DFT results

Crystal	Space group	System	Functional	Remark	Result
Ti2AlC	P63/mmc	Li migration by the vacancy mechanism, on Al's site, paired with a vacancy of Al	PBEsol on r2SCAN geometries	the same calculation in r2SCAN missed its lab check; a structure wasn't relaxed in its final electronic state; diffusion in real samples may be far faster	equilibrium-vacancy diffusion activation energy with μ_Al set to bulk Al 3.80 eV
NiAl	Pm-3m	Cd migration by the vacancy mechanism, on Ni's site, paired with a vacancy of Ni, rich limits set by the pure elements or spontaneous vacancies, ignoring other compounds	optB86b-vdW on r2SCAN geometries	the same calculation in r2SCAN missed its lab check; an upper bound; diffusion in real samples may be far faster	activation energy for diffusion including vacancy formation in the nickel-rich limit 3.43 eV; activation energy for diffusion including vacancy formation in the aluminum-rich limit 2.37 eV
MoP	P-6m2, No. 187	iridium diffusing by the vacancy mechanism, P-site species + V_P pair, chemical-potential range cut off by elemental precipitation or spontaneous vacancies, stability against other compounds not imposed	PBEsol on r2SCAN geometries	the same calculation in r2SCAN missed its lab check; an upper bound; diffusion in real samples may be far faster	activation energy for diffusion including vacancy formation in the molybdenum-rich limit 3.10 eV; activation energy for diffusion including vacancy formation in the phosphorus-rich limit 4.63 eV
RhAl	Pm-3m	La migration by the vacancy mechanism, on Rh's site, paired with a vacancy of Rh, rich limits set by the pure elements or spontaneous vacancies, ignoring other compounds	optB86b-vdW on r2SCAN geometries	the same calculation in r2SCAN missed its lab check; may not be converged with the cell's size; an upper bound; diffusion in real samples may be far faster	activation energy for diffusion including vacancy formation in the rhodium-rich limit 4.35 eV; activation energy for diffusion including vacancy formation in the aluminum-rich limit 2.62 eV